Calculated properties

1. bismuth orthovanadate (P-4m2), constrained to the BiNbO4 lattice: DFT-PBE avg. NN distance rNN 2.079 Å, ⟨dNN⟩ (V site, 4-fold coordination) 1.944 Å
2. Co6FeMn (P4/mmm): DFT-PBEsol formation enthalpy 0.1 eV/atom
3. C2K2Pt (P-3m1), biaxially strained by +2% in the (0001) plane: DFT-PBE atomic volume 25 A^3/atom
4. ordered Ba0.5Ca0.5Al4 (Cmmm): MACE-MPA-0 (machine-learned potential) atomic volume 22 A^3/atom
5. CaMn2Sb2 (P-3m1), biaxially strained by -1.6% in the (0001) plane: DFT-PBEsol strain perpendicular to the (0001) plane 1.489 %
6. ordered Ca0.5Sr0.5TiO3 (Pmm2): DFT-PBE atomic volume 12 A^3/atom
7. ordered Mg0.5Hg0.5Cl2 (P-4m2), external pressure of 1 GPa: PBEsol+D3(BJ) (remark: doubtful: it relaxed to a cell whose proportions differ from the given one's by over 8%) theoretical Eg 2.0 eV
8. PbS5Sn4 (I4/mmm), under uniaxial strain of +1% in the [110] direction: DFT-PBEsol average transverse strain -0.087 %
9. C7Si6Sn (R3m): DFT-PBE directionally averaged hole effective mass (harmonic mean) 0.616 mₑ
10. BiSb (Pm-3m): DFT-PBEsol formation enthalpy 0.1 eV/atom
11. chalcopyrite copper indium selenide (I-42d): DFT-PBEsol unit-cell parameter a 5.767 Å, length of lattice vector c 11.61 Å, theoretical density 5.785 g/cm3, avg. NN distance rNN 2.452 Å, shortest center-to-vertex distance in the Se coordination polyhedron 2.396 Å, distance from selenium to the furthest atom in its first coordination sphere 2.619 Å [experiment: a = 5.782 Å (chalcopyrite), density = 5.75 g/cm³]
12. C4NbSi3 (P3m1): GFN1-xTB (tight binding) atomic volume 12 A^3/atom